Formula, Space group, System, Theory, Remark, Calculated band gap [eV], measured
InGaAlSb₃, P3m1, "+2.25% strain along [11̄00], no Poisson relaxation", PBE, -, 0.00, -
Hf₂ZrSnO₈, P4̄m2, -, mBJ, -, 4.21, -
In₆SbAs₅, P3m1, under uniaxial strain of -1% in the [0001] direction, r2SCANh, "doubtful: the run may have ended in a false, metastable or unconverged electronic or spin state", 0.27, -
zinc-blende InP, -, under uniaxial strain of -1.5% in the [110] direction, GW (G₀W₀@LDA), -, 1.19, InP (F-43m): band gap = 1.3 eV (p-type)
SbPbPO₆, P312, -, PBEsol0, -, 4.48, -
CdMg₂ZnS₃Se, Cm, "(001) biaxial strain, ε = +2.4%", GW (G₀W₀@PBE), -, 3.06, -
Pb₂ZrSnO₆, Pmm2, -, HSE06@PBE, -, 3.41, -
Ni₃Fe, R3̄m, at 3 gigapascals, PBEsol, -, 0.00, -
NaMgAs, P4/nmm, -, PBE+D3(BJ), -, 1.10, -
CaHgOS, P6₃mc, "(0001) biaxial strain, ε = +1.6%", GW (G₀W₀@PBE), -, 1.56, -
Mo₄SSe₇, P3m1, "(0001) biaxial strain, ε = -1.6%", HSE06@PBE, -, 1.08, -
In₃P₂As, I4̄m2, -, PBE+D3(BJ), -, 0.30, -